With PBE, we obtain for the (100) PdSeS surface [No. 29] (11.6 Å thick film) (remark: doubtful: it includes the strain energy of another functional's geometry) a surface energy of 0.50 J/m².
Calculations on the (110) FeCu surface [No. 123] (3.5 Å thick film) with EAM (force field) yield a surface energy of 1.55 J/m².
With revPBE, we obtain for the (110) PdSn₄ surface [No. 68] (8.6 Å thick film) a surface energy of 0.45 J/m².
Calculations on the (010) IrAgTe₄ surface [No. 14] (6.6 Å thick film) with LDA (remark: doubtful: it includes the strain energy of another functional's geometry) yield a surface energy of 0.68 J/m².
With LDA, we obtain for the (110) surface of zinc-blende GaN [F-43m] (9.5 Å film) (remark: doubtful: it includes the strain energy of another functional's geometry) a surface energy of 2.38 J/m².
Calculations on the (110) surface of rock-salt ScBi [Fm-3m] (14.7 Å film) with PBE (remark: doubtful: it includes the strain energy of another functional's geometry) yield a surface energy of 0.86 J/m².
Calculations on the (100) Sc₂S₂Se surface [No. 119] (3.8 Å thick film) with PBE (remark: doubtful: it includes the strain energy of another functional's geometry) yield a surface energy of 0.42 J/m².
With PBEsol, we obtain for the (100) VMoGe₄ surface [No. 11] (6.3 Å thick film) a surface energy of 1.94 J/m².
Calculations on the (110) rock salt ZrN surface (9.7 Å thick film) with SevenNet-l3i5 (machine-learned potential) yield a surface energy of 2.24 J/m².
Calculations on the (010) ordered In₀.₅Al₀.₅GaS₃ surface [No. 8] (7.4 Å thick film) with PBEsol yield a surface energy of 0.52 J/m².
Calculations on the (100) GdScO₃ surface [No. 62] (8.7 Å thick film) with PBE yield a surface energy of 1.13 J/m².
With PET-OMAD-S (machine-learned potential), we obtain for the (110) TiCu₂Al surface [No. 99] (8.3 Å thick film) a surface energy of 1.69 J/m².
Calculations on the (0001) Cu₃Sn surface [No. 194] (6.5 Å thick film) with PBE yield a surface energy of 0.92 J/m².
With rigid-ion Morse (force field), we obtain for the (100) ZrGe₂SiO₈ surface [No. 65] (9.3 Å thick film) a surface energy of 1.87 J/m².
With PBE+D4, we obtain for the (112̄0) LaCu₂ surface [No. 191] (10.7 Å thick film) (remark: doubtful: it includes the strain energy of another functional's geometry) a surface energy of 1.46 J/m².
With PBEsol, we obtain for the (112̄0) PtTe₂ surface [No. 164] (4.1 Å thick film) (remark: doubtful: it includes the strain energy of another functional's geometry) a surface energy of 0.74 J/m².